DFT results

1. rhombohedral AgCoS<sub>2</sub> (space group R-3m): HSE06+SOC intrinsic conductivity per unit relaxation time (σ/τ) at T = 600 K 6e-05 ×10¹⁸ per Ω m s, intrinsic conductivity per unit relaxation time (σ/τ) at T = 900 K 0.0065 ×10¹⁸ per Ω m s
2. tetragonal PbSnTe<sub>2</sub> (space group P4/mmm): r2SCAN+SOC (remark: The undoped crystal's own electrons and holes change the coefficient by 10 μV/K or more up to 10¹⁹ per cm³ at 300 K, up to 10¹⁹ at 600 K and up to 10²⁰ at 900 K, and the second set's often at heavier doping and lower temperature too. Those values hang on the gap, and on giving electrons and holes the same relaxation time. r2SCAN usually makes a gap too narrow. HSE06 gives these bands a gap of 0.04 eV) equilibrium electron-hole pair density of the undoped crystal at 300 K 2.1e+18 per cm³, equilibrium electron-hole pair density of the undoped crystal at 600 K 1.1e+19 per cm³, equilibrium electron-hole pair density of the undoped crystal at 900 K 2.8e+19 per cm³